Computed values

DFT-HSE06 gives NbRu3B (Pm-3m, cubic) a computed Eg of 0.00 eV.
DFT-HSE06 predicts that Ru3Al5 (Amm2, orthorhombic) (using the Ag3Al5 cell parameters) has a computed Eg of 0.00 eV.
DFT-HSE06 gives HgSnSe2 (P4/mmm, tetragonal) a computed Eg of 0.00 eV.
HISS predicts that RbCd2BO3Cl2 (R32, rhombohedral) has a computed Eg of 5.01 eV.
DFT-HSE06 gives Ba2LuPO6 (Fm-3m) (+1.6% biaxial strain in the (001) plane, other dimensions held) a computed Eg of 5.97 eV.
DD-r2SCANH+SOC predicts that La2SeF2Cl2 (R-3m, rhombohedral) (ε = +2.4% along [1-100], all other strain components zero) has a computed Eg of 4.61 eV.
HSEsol gives TiNbTaC3 (Imm2, orthorhombic) a computed Eg of 0.00 eV.
optB88-vdW predicts that CsSrF3 (R-3c, rhombohedral) has a computed Eg of 6.47 eV.
PBEsol+DMFT gives Ti2In2N (R-3m) a computed Eg of 0.00 eV.
r2SCAN+rVV10 gives GeBi2SeTe3 (R3m) (+3.6% biaxial strain in the (11-20) plane, other dimensions held) a computed Eg of 0.17 eV.
r2SCAN+D3(BJ) predicts that Ti3VC2Si2 (Pm, monoclinic) has a computed Eg of 0.00 eV.
DD-r2SCANH+SOC gives SrGaAlTe4 (P4/nbm, tetragonal) a computed Eg of 1.76 eV.